compound; space group; functional; result
LaCuAu11; C2/m; r2SCAN; worst-axis resistivity scaling figure of merit ρ0 × λ 22.8 ×10⁻¹⁶ Ω m²
In-Ga-Sn compound InGa14Sn; Amm2; r2SCAN; worst-axis resistivity scaling figure of merit ρ0 × λ 14.3 ×10⁻¹⁶ Ω m²
Ta-Ir-Zn compound Ta3Ir4Zn; P4/mmm; r2SCAN; worst-axis resistivity scaling figure of merit ρ0 × λ 10.5 ×10⁻¹⁶ Ω m²
NiPd4Cu4; I4/mmm; r2SCAN; worst-axis resistivity scaling figure of merit ρ0 × λ 14.7 ×10⁻¹⁶ Ω m²
yttrium titanium arsenide YTiAs; I4/mmm; r2SCAN; worst-axis resistivity scaling figure of merit ρ0 × λ 41.6 ×10⁻¹⁶ Ω m²
Rh-Cu-In compound Rh2CuIn; P4/mmm; r2SCAN; worst-axis resistivity scaling figure of merit ρ0 × λ 12.6 ×10⁻¹⁶ Ω m²
La-Au-In compound La3Au4In4; Immm; r2SCAN; worst-axis resistivity scaling figure of merit ρ0 × λ 30.1 ×10⁻¹⁶ Ω m²
Ti3NbC2P2; P3m1; r2SCAN; worst-axis resistivity scaling figure of merit ρ0 × λ 24.2 ×10⁻¹⁶ Ω m²
Sr-La-Au compound SrLa2Au3; P4/mmm; r2SCAN; worst-axis resistivity scaling figure of merit ρ0 × λ 22.5 ×10⁻¹⁶ Ω m²
Mg-In-Bi compound Mg2In2Bi; P4/mbm; r²SCAN+rVV10; worst-axis resistivity scaling figure of merit ρ0 × λ 15.2 ×10⁻¹⁶ Ω m²
yttrium rhodium antimonide YRhSb; P-62m; r2SCAN; worst-axis resistivity scaling figure of merit ρ0 × λ 36.6 ×10⁻¹⁶ Ω m²
U-Ni-In compound U2Ni2In; P4/mbm; r2SCAN; worst-axis resistivity scaling figure of merit ρ0 × λ 38.3 ×10⁻¹⁶ Ω m²
Ti-Fe-Co compound Ti5FeCo6; Immm; r2SCAN; "worst-axis resistivity scaling figure of merit ρ0 × λ 19.8 ×10⁻¹⁶ Ω m²; spin polarisation of the current 18 %"
Hf3V8Mo; R3m; r2SCAN; "worst-axis resistivity scaling figure of merit ρ0 × λ 18.6 ×10⁻¹⁶ Ω m²; spin polarisation of the current 38 %"
Nd-Au-Sn compound NdAuSn; P63mc; r2SCAN; worst-axis resistivity scaling figure of merit ρ0 × λ 161 ×10⁻¹⁶ Ω m²
yttrium manganese rhodium phosphide Y2MnRh4P3; P-4m2; r2SCAN; worst-axis resistivity scaling figure of merit ρ0 × λ 37.8 ×10⁻¹⁶ Ω m²
SrCu6P2; P4/mmm; r2SCAN; worst-axis resistivity scaling figure of merit ρ0 × λ 21.2 ×10⁻¹⁶ Ω m²
Rh-Au-Ga compound Rh2AuGa; P4/mmm; r2SCAN; worst-axis resistivity scaling figure of merit ρ0 × λ 14.3 ×10⁻¹⁶ Ω m²
Nb-Rh-Ir compound Nb2RhIr9; P4/mmm; r2SCAN; worst-axis resistivity scaling figure of merit ρ0 × λ 17.8 ×10⁻¹⁶ Ω m²
Ca-Mg-Ag-Ga compound CaMgAg2Ga2; P-3m1; r2SCAN; worst-axis resistivity scaling figure of merit ρ0 × λ 25.6 ×10⁻¹⁶ Ω m²
PtY6Te3Se2; C2/m; r²SCAN+rVV10; "worst-axis resistivity scaling figure of merit ρ0 × λ 46.3 ×10⁻¹⁶ Ω m²; spin polarisation of the current -4 %"
yttrium nickel silicide Y3Ni7Si2; R-3m; r2SCAN; worst-axis resistivity scaling figure of merit ρ0 × λ 18.1 ×10⁻¹⁶ Ω m²
μ-Co6Nb7; -; r2SCAN; worst-axis resistivity scaling figure of merit ρ0 × λ 21.1 ×10⁻¹⁶ Ω m²
Sc3Ir2In4; P-6; r2SCAN; "worst-axis resistivity scaling figure of merit ρ0 × λ 64.6 ×10⁻¹⁶ Ω m²; spin polarisation of the current 15 %"
Mg-Cu-Au compound Mg3CuAu6; P21/m; r2SCAN; worst-axis resistivity scaling figure of merit ρ0 × λ 20.0 ×10⁻¹⁶ Ω m²
Mo-Pt-Ag compound MoPt6Ag; P4/mmm; r2SCAN; worst-axis resistivity scaling figure of merit ρ0 × λ 25.2 ×10⁻¹⁶ Ω m²
Sc-Mg-Ga compound Sc5MgGa4; P4/mmm; r2SCAN; worst-axis resistivity scaling figure of merit ρ0 × λ 47.6 ×10⁻¹⁶ Ω m²
hafnium titanium tantalum nitride Hf2Ti3TaN6; C2/m; r2SCAN; worst-axis resistivity scaling figure of merit ρ0 × λ 8.09 ×10⁻¹⁶ Ω m²
Rh-Ir-Pt compound Rh12IrPt3; P4/mmm; r2SCAN; worst-axis resistivity scaling figure of merit ρ0 × λ 5.40 ×10⁻¹⁶ Ω m²
Y-Ti-Nb compound YTi2Nb; P4/mmm; r2SCAN; worst-axis resistivity scaling figure of merit ρ0 × λ 14.6 ×10⁻¹⁶ Ω m²
La3Ge3Cl2; C2/m; r²SCAN+rVV10; worst-axis resistivity scaling figure of merit ρ0 × λ 331 ×10⁻¹⁶ Ω m²
Mo-Co-Rh compound Mo2CoRh; Pmmm; r2SCAN; worst-axis resistivity scaling figure of merit ρ0 × λ 16.4 ×10⁻¹⁶ Ω m²